Crystal & System & Functional & Remark & Computed bandgap [eV] \\
\hline
AmOBr & sheet & HSE06 & doubtful & 2.19 \\